formula  symmetry  system  theory  conduction band minimum below the vacuum level [eV]
rhombohedral V3PO7  R3m  (11-20) slab, 4.0 Å thick film  r2SCAN+D3(BJ)-ATM  3.52
In3PAs2  I-4m2  (100) surface, 4.3 Å film  GGA-PBEsol  3.66
trigonal Al3BN2P2  P3m1  (11-20) slab, 4.9 Å thick film  r2SCAN+D3(BJ)-ATM  3.69
triclinic CuLi5O4  P-1  (100) slab, 13.2 Å thick film  r²SCAN  3.15
Rb2MgCl2Br2  I4/mmm  (100) surface, 7.5 Å film  HSEsol  1.73
CsAlTe2  I4/mcm  (100) surface, 13.5 Å film  GGA-PBEsol  3.10
monoclinic BiSb2GaTe6  Cm  nanosheet, 3-layer stack  HSE06+D3  4.27
monoclinic MoZrSe4  Cm  nanosheet, 1 ML  optPBE-vdW  5.70
monoclinic ZrSi2O6  C2/c  (001) slab, 5.1 Å thick film  GGA-PBEsol  3.59
MgFeF4  C2/c  (001) surface, 7.1 Å film  GGA-PBEsol  4.43
monoclinic strontium tellurate  P2/c  (001) slab, 10.6 Å thick film  LDA  4.32
orthorhombic NiCdF4  Cmmm  (100) slab, 10.4 Å thick film  N12-SX  4.89
monoclinic Ge2Si2C  Cm  (010) slab, 3.6 Å thick film  HSE  3.98
monoclinic ordered CdSe0.5Te0.5  Cm  (010) slab, 8.9 Å thick film  r²SCAN  3.90
monoclinic SnZrHf2S8  C2/m  nanosheet, 2-layer stack  HSE06+D3(BJ)  5.41
orthorhombic AlZn2NO2  Cmc21  (100) slab, 14.2 Å thick film  r²SCAN  3.41